Computed values

Crystal, Symmetry, System, Theory, Remark, Result
Pb5Bi2S8, P-3m1, -, r²SCAN+rVV10, -, D_calc 7.24 g/cm3; energy relative to the most stable decomposition products 16 meV atom⁻¹; E_coh 3.58 eV per atom
AlHo₃C₃, Pnma, (102) slab, r2SCAN meta-GGA, perhaps lowered by a distortion, specific surface energy 1.64 J/m²
TiMnO₃, Pnma, (111) slab, r2SCAN meta-GGA, -, specific surface energy 1.24 J/m²
RbHCl2, I4/mcm, -, r2SCAN meta-GGA, -, ΔHf -1.45 eV per atom
Pb2CdO2Cl2, C2/m, -, r²SCAN+rVV10, -, magnetic moment per atom 0.00 μB/atom
V3O7(OH), P21/m, -, HSE06 hybrid DFT, -, calculated direct band gap 3.55 eV
RbTe4, P21/c, -, HSE06 hybrid DFT, -, calculated electronic band gap 0.95 eV
AlGa₂Mn₃, Cmmm, -, r2SCAN meta-GGA, -, calculated electronic band gap 0.00 eV
Pt₂LaCa₂, P2₁/m, -, r2SCAN meta-GGA, -, D_calc 7.26 g/cm3; energy relative to the most stable decomposition products 28 meV atom⁻¹; E_coh 4.86 eV per atom; Fermi-level density of states 0.50 per eV per atom
GaZn₂CuTe₄, I4̄2m, -, r2SCAN meta-GGA, -, volume per atom 27.9 A^3/atom
HgMgSe₂, Pmn2₁, -, r²SCAN+rVV10, -, ΔHf -0.83 eV per atom
MgPbO₃, R3̄, -, r2SCAN meta-GGA, -, D_calc 7.61 g/cm3; energy relative to the most stable decomposition products 21 meV atom⁻¹; E_coh 4.38 eV per atom